Calculated properties

Formula  Case  Functional  Remark  C_Q (e²qQ/h) of ¹⁷O [MHz]
amorphous InGaZnO4 of low density (4.75 g/cm³)  O atom (bonded to 1 In, 1 Ga and 1 Zn; 3.48 Å from the defect) at interstitial H (charge -1; as a hydroxyl; nearest metals Zn at 2.5 Å, Zn at 2.5 Å, Zn at 3.2 Å, Ga at 3.6 Å and In at 3.6 Å)  HSE06 on r2SCAN geometries  such values missed their lab check; a learned potential made the glass; metals trap two of the electrons, and in HSE06 such forms are almost never as stable as charge +1  4.91